Calculated properties

BiRbTe₂ (P6₃/mmc, #194) / PET-OMat-S (machine-learned potential) / ΔHf -0.61 eV per atom